Computed values

* CdZnCl₄ (P2/m, no. 10), two-dimensional (2D) nanosheet, 2-layer slab: PBE0@PBE computed band-gap energy 6.03 eV
* TiAl₅ (P6̄2m, no. 189): DFT-PBE ρ 3.059 g/cm^3, mean NN distance 2.838 Å, a-axis lattice constant 4.949 Å, c 4.677 Å, average distance between Ti and its 12 nearest neighbours 2.854 Å, average distance between Al and its 12 nearest neighbours 2.861 Å
* PbCdSeTe (R3m, no. 160): DFT-PBE mean atomic volume 29.3 Å3/atom
* tolbachite (CuCl₂), two-dimensional (2D) nanosheet, 3-layer slab: DFT-PBE maximum local spin moment 0.509 μB
* IrV, (110)-oriented film, ≈8 Å thick, Ir → Rh substitution at the outermost Ir sites: DFT-PBE net magnetic moment μ 0.00 μB per atom
* L10 MnPd, V_Mn⁰ defect, 32-site supercell, μ_Pd at the Pd-rich limit: DFT-PBE energy of formation 1.02 eV
* InGa₂N₃ (P3m1, no. 156): DFT-HSE06 computed largest eigenvalue gap in the neighborhood of the Fermi level 1.405 eV, computed E_LUMO − E_HOMO 1.405 eV
* SnSi3 (Fmm2): PET-MAD-S 1.6 (machine-learned potential) Voigt–Reuss–Hill shear modulus 33.11 GPa, VRH Young's modulus 85.50 GPa, VRH Poisson's ratio 0.291, aggregate compressional wave velocity VP 5.746 km s⁻¹, transverse elastic wave velocity in the polycrystal 3.120 km s⁻¹, Debye characteristic temperature from elastic data 355.5 K
* Hf₄ZrN₅ (C2/m, no. 12), Hᵢ⁰ defect, supercell size: 30 atoms: DFT-r2SCAN DOS near EF (about ±0.4 eV) 0.277 states/eV per atom
* MgIn₃ (100) (I4/mmm, no. 139), 4.6 Å slab: PBE+D3(BJ) computed band-gap energy 0.00 eV
* GaAl₂N₃ (Cm, no. 8), Si_Al defect (site 2 of 4), 1 out of 8: DFT-r2SCAN (remark: doubtful: it includes the strain energy of another functional's geometry) energy of substitution 3.37 eV
* B11 TiAg (P4/nmm), (100) surface, 7.2 Å film: RPBE DOS near EF (about ±0.2 eV) 0.882 states/eV per atom
* GaAlSb2 (R3m): DFT-PBE E_form -0.17 eV per atom
* Mg₂Cd₂SeTe₃ (Pmmm, no. 47), Cd_Mg⁰ defect, supercell size: 32 atoms: AM05 DOS near EF (about ±0.4 eV) 0.176 states/eV per atom
* ZrSeF₂ (P4/mmm, no. 123), Nb_Zr defect, 1 out of 8: DFT-HSE06 computed E_LUMO − E_HOMO 0.920 eV, total magnetization of the cell 1 μB, maximum local spin moment 0.618 μB
* LiAg₃Cl₄ (100) (C2/m, no. 12), 12.8 Å slab: MS2 E_vac − E_VBM 6.19 eV